First-principles data

crystal  space group  functional  hyperbolic bandwidth [eV]  avg. Im ε_inter for λ from 800 to 2500 nm
MnRuSc  Imma  r2SCAN  0.00  42
CaCu5Al2  Immm  r2SCAN  0.00  46
Fe3Zn  Cmmm  r2SCAN  0.15  49
SrRhPtSi2  I-4m2  r2SCAN  0.00  27
Cu3SrZn2  Cmcm  r2SCAN  0.00  46
InGa2Sn2  P4/mbm  r2SCAN  0.00  90
Cu5IrY6  Cmmm  r2SCAN  0.00  27
Bi2TeY3  Immm  r2SCAN+rVV10  0.00  1.9
Ag2SnSr3  Cmmm  r2SCAN  0.00  26
La4PdZn3  P4/mmm  r2SCAN  0.00  39
Cu4Ga4Pd  I4/mmm  r2SCAN  0.00  32
Cu4In2Sr  I4/mcm  r2SCAN  0.00  34
Ca3Ru  Pnma  r2SCAN  0.00  31
Al3CaPd2  Cmcm  r2SCAN  0.00  33
Fe3NbV2  P4/mmm  r2SCAN  0.00  47
MgSn  Amm2  r2SCAN  0.00  57